Computed values

Calculations on the (1 1 1) facet of Cu (Fm-3m, No. 225) (film thickness 12.6 Å) with r²SCAN+D3(BJ) yield a density of states within about 0.2 eV of the Fermi level of 0.306 states/eV per atom.

Calculations on the (1 1 0) facet of LaOS (Cmce, No. 64) (film thickness 13.4 Å) with GGA-PBE yield an ionization energy of 3.4 eV.

Calculations on the (0 0 1) facet of rutile O2Sn (film thickness 8.0 Å) with HSE06@PBE yield an electron affinity of 5.7 eV. In the lab, O2Sn (P42/mnm) shows an electron affinity of 4.8 eV.

Calculations on the (10-10) facet of AgZn2 (P6_3/mmc, No. 194) (film thickness 4.4 Å) with GGA-PBEsol (remark: doubtful) yield a work function of 4.4 eV.

Calculations on InGaAl4N6 (Cm) with PET-OMAD-S+D3(BJ) (machine-learned potential) yield a volume of 11 Å³/atom.

Calculations on a free-standing 2D crystal of S6Sn2Zr (C2/m, No. 12) (1-layer-thick film) with rev-vdW-DF2 yield an electron affinity of 5.9 eV.

Calculations on S at the Te position in rock-salt BaTe (Fm-3m, No. 225) (1 of 16 replaced) with r²SCAN yield a lattice constant a of 7.027 Å, a mean distance from the doped site to its 6 nearest neighbours of 3.371 Å and a change in volume per atom of -1.585 %.

Calculations on a neutral Hf vacancy in HfZrTi2N4 (R-3m) (32-atom cell) with GGA-PBEsol yield a density of states within about 0.4 eV of the Fermi level of 0.357 states/eV per atom.

Calculations on Si substituting for Ga in GaAlN2 (Pmc21) (1 in 8) with GGA-PBE (remark: doubtful: it includes the strain energy of another functional's geometry) yield a substitution energy of 0.7 eV.

Calculations on Al substituting for Zn (site 1 of 6) in CdZn3O4 (P3m1) (4.17% Al) with r²SCAN yield a lattice constant a of 3.291 Å, a lattice constant c of 21.78 Å, a mean distance from the doped site to its 4 nearest neighbours of 1.807 Å and a change in volume per atom of -0.351 %.

Calculations on ordered InAs0.6Sb0.4 (I-4m2, No. 119) with GGA-PBEsol yield a shear modulus (Hill average) of 23.20 GPa, a Young's modulus (Hill average) of 60.21 GPa, an elastic constant C11 of 85.59 GPa, an elastic constant C12 of 24.80 GPa, an elastic constant C13 of 39.40 GPa and an elastic constant C33 of 68.57 GPa.

Calculations on the (1 1 1) facet of B6La (Pm-3m, No. 221) (film thickness 7.2 Å) with GGA-PBE (remark: doubtful) yield a density of states within about 0.2 eV of the Fermi level of 0.101 states/eV per atom.